Calculated properties

crystal	space group	case	theory	remark	result	measured
ZnCrAlS4	Imma	neutral Al-on-Zn antisite, 28-atom cell	vdW-DF-cx	doubtful: the moment doesn't fit the electron count, so bands are partly filled on this k-mesh	M_tot per cell 12.36 μ_B; maximum site-projected spin moment 3.077 μ_B	-
AsC2SiTi4	P-6m2, no. 187	neutral silicon self-interstitial (Si_i), 32-atom cell	mBEEF	-	average DOS within approximately ±0.4 eV of the Fermi level 0.442 states/eV per atom	-
CsI3V	P63/mmc, no. 194	neutral vanadium vacancy (Vac_V), 30-atom cell	DFT-HSE06	not the ground state	theoretical width of the largest electronic gap close to EF 1.494 eV; theoretical energy separation between the highest filled and lowest empty states 1.494 eV; M_tot per cell 13 μ_B; maximum site-projected spin moment 2.816 μ_B	-
Nb3S8V	Imm2, no. 44	-	rVV10	-	average volume per atom 19 Å3/atom	-
double perovskite Ca2O6OsSc (010)	-	11.2 Å film	DFT-HSE06	not the ground state	nearest-neighbor distance averaged over all atoms 2.007 angstrom; slab thickness d between the centres of the outermost atoms 10.28 angstrom; shortest interatomic distance 1.835 angstrom	-
AgCo4CuSn8	C2/m, no. 12	-	DFT-PBEsol	-	average volume per atom 19 Å3/atom	-
CsHgRbTe	F-43m, no. 216	-	DFT-r2SCAN	-	cell length a 8.825 angstrom	-
CaMgMo2O8	P2, no. 3	-	MACE-MPA-0 (machine-learned potential)	-	MgMoO4–CaMoO4 mixing energy (P2/c endmembers as reference) 22.73 meV atom⁻¹	-
Al2Sc (11-20)	P6/mmm, no. 191	13.4 Å film	PET-OMat-S (machine-learned potential)	-	surface energy γ 1.2 J/m2	-
HfMgO6Y2 (010)	P21/c, no. 14	11.3 Å film	HISS	-	theoretical minimum direct band gap 5.380 eV	-
Cu4GaY	Cmmm, no. 65	neutral gallium-on-copper antisite (GaCu) (8-fold site), 36-atom cell, from the pure elements	DFT-PBEsol	-	formation energy E_f -0.5 eV	-
wurtzite magnesium telluride	P63mc, no. 186	calcium on the magnesium site (CaMg), 1 in 18	DFT-r2SCAN	-	theoretical width of the largest electronic gap close to EF 3.132 eV; theoretical energy separation between the highest filled and lowest empty states 3.132 eV	undoped MgTe (β, wurtzite, P63mc): band gap 3.49 eV (direct)